Compound  Space group  Case  Functional  Remark  Result
BiPt₂Y₂ (100)  P4/mbm, No. 127  7.9 Å slab  BEEF-vdW  doubtful  density of states within about 0.2 eV of the Fermi level 0.418 states/eV per atom
Pd₃Zr₂Te₁₀  P1̄, No. 2  -  rVV10  doubtful: the average over energy may be far from the value at the Fermi level itself, and can even change the other way  density of states within about 0.4 eV of the Fermi level 0.497 states/eV per atom
TaHfSe₃Te  P3m1, No. 156  I_Te, substitution level 1/4  MACE-MPA-0 (machine-learned potential)  doubtful: it includes the strain energy of another functional's geometry  substitution energy -0.85 eV
Sn₆Au₃Pd  P3m1, No. 156  -  DFT (r2SCAN)  -  lattice constant a 4.539 Å; lattice constant c 13.24 Å; density 9.910 g/cm³; mean distance to the nearest neighbour 2.804 Å; shortest distance between two atoms 2.719 Å
Pt₂Ti₂Se₇Te  Pm, No. 6  Mo_Pt (next to 5 Se and 1 Te), substitution level 1/4  rVV10  -  density of states within about 0.4 eV of the Fermi level 0.536 states/eV per atom
AlInBSb₃  Imm2, No. 44  -  HISS  -  volume 26.5 Å³ per atom
Ti2FeIr2PdAl2  P-4m2  Ag substituting for Ir (8-fold site), 1 in 8  DFT-PBEsol  -  density of states within about 0.4 eV of the Fermi level 0.545 states/eV per atom; spin polarisation near the Fermi level 16.87 %; net spin moment of the cell 1.129 μB; largest spin moment on one atom 0.449 μB
Sn3AsTe2  C2/m  -  DFT (r2SCAN)  -  shortest distance between two atoms 2.895 Å
TiZrGe (001)  I4/mmm, No. 139  22.3 Å slab  r2SCAN+SOC  -  calculated band gap 0.00 eV
BiPd₂  P6̄2m, No. 189  -  DFT-PBEsol  -  density of states within about 0.2 eV of the Fermi level 0.555 states/eV per atom; shear modulus (Hill average) 22.29 GPa; Young's modulus (Hill average) 63.19 GPa; elastic constant C11 176.1 GPa; elastic constant C12 133.0 GPa; elastic constant C13 101.5 GPa
Co₂RhNb₂ (100)  P4/mbm, No. 127  13.5 Å slab  BEEF-vdW  -  calculated band gap 0.00 eV
Al₃P₂As  Cmc2₁, No. 36  Pb_Al (site 2 of 3), substitution level 1/36  DFT (r2SCAN)  -  calculated widest gap near the Fermi level 1.287 eV; calculated gap between filled and empty levels 0.000 eV